Calculated properties

gold silicide (Au4Si3) (space group R-3m, #166) by PBE+D3 (remark: doubtful: it relaxed to a cell whose proportions differ from the given one's by over 8%) → E_f 0.10 eV/atom
In5AlAs6 (space group P3m1) by RPBE+D3 (remark: doubtful: it includes the strain energy of another functional's geometry) → E_f -0.28 eV/atom
niobium selenide (Nb4Se3) (space group R-3m, #166) by SevenNet-l3i5 (machine-learned potential) (remark: doubtful: it includes the strain energy of another functional's geometry) → E_f -0.35 eV/atom
scandium gallium nitride (ScGa3N4) (space group Pm-3m, #221) by WC (remark: doubtful: it includes the strain energy of another functional's geometry) → E_f -0.56 eV/atom
Sn2MgS3 (space group P4/nmm) by revTPSS (remark: doubtful: it includes the strain energy of another functional's geometry) → E_f -0.64 eV/atom
SnSi4C5 (space group P3m1, #156) by PET-MAD-S 1.6 (machine-learned potential) → E_f -0.01 eV/atom
RePBr (space group P-6m2, #187) by r2SCAN meta-GGA (remark: doubtful: it includes the strain energy of another functional's geometry) → E_f 0.35 eV/atom
C7Sn (space group Cm, #8) by r2SCAN meta-GGA (remark: doubtful: it includes the strain energy of another functional's geometry) → E_f 0.70 eV/atom
MgCd2ZnTe4 (space group P3m1) by DFT (PBE) (remark: doubtful: it includes the strain energy of another functional's geometry) → E_f -0.54 eV/atom
Cs2CdSe2O6 (space group R-3m, #166) by PBE+D3(BJ) (remark: doubtful: it includes the strain energy of another functional's geometry) → E_f -1.28 eV/atom
potassium sodium gold oxide (KNa2AuO2) (space group I4mm, #107) by PBE+D3(BJ) → E_f -1.12 eV/atom
intermetallic TaNbW4 (space group F-43m, #216) by WC (remark: doubtful: it includes the strain energy of another functional's geometry) → E_f 0.10 eV/atom